First-principles data

[PET-MAD-S 1.6 (machine-learned potential)] AlCa₃Li₂ [P4/mmm, #123] (remark: without LO-TO splitting): highest optical phonon frequency at Γ = 266 cm⁻¹
[r2SCAN] MgCoO2 [P4/mmm] (remark: not the ground state; doubtful: the run may have ended in a false, metastable or unconverged electronic or spin state; without LO-TO splitting): highest optical phonon frequency at Γ = 471 cm⁻¹
[PBEsol] As₄Ga₃In₂Sb [R3m, #160], -1% biaxial strain in the (0001) plane (remark: without LO-TO splitting): highest optical phonon frequency at Γ = 250 cm⁻¹
[HSE06] WRu2Ni [P4/mmm] (remark: without LO-TO splitting): highest optical phonon frequency at Γ = 256 cm⁻¹
[r2SCAN] STe [P1, #1], -1% biaxial strain in the (001) plane (remark: doubtful: it relaxed to a cell whose proportions differ from the given one's by over 8%; without LO-TO splitting): highest optical phonon frequency at Γ = 428 cm⁻¹
[r²SCAN+D3(BJ)] AsBiSe₃ [R3m, #160], at 2 GPa (remark: without LO-TO splitting): highest optical phonon frequency at Γ = 226 cm⁻¹
[N12] Hg₄SSe₃ [Amm2, #38] (remark: without LO-TO splitting): highest optical phonon frequency at Γ = 222 cm⁻¹
[HISS] AgAl₃Ti₂ [Cmmm, #65] (remark: without LO-TO splitting): highest optical phonon frequency at Γ = 350 cm⁻¹
[r2SCAN] ScAlPAs [R3m] (remark: without LO-TO splitting): highest optical phonon frequency at Γ = 422 cm⁻¹
[r2SCAN] I₄KRb₂Tl [P2/m, #10], +1.2% uniaxial strain along [100] (remark: without LO-TO splitting): highest optical phonon frequency at Γ = 108 cm⁻¹
[LDA] CdS₂Sn [R3̄m, #166], on the lattice of SnHgS2 (remark: doubtful: it relaxed to a cell whose proportions differ from the given one's by over 8%; without LO-TO splitting): highest optical phonon frequency at Γ = 311 cm⁻¹
[PBEsol] Mo₂Nb₃W₂ [R3̄m, #166] (remark: without LO-TO splitting): highest optical phonon frequency at Γ = 256 cm⁻¹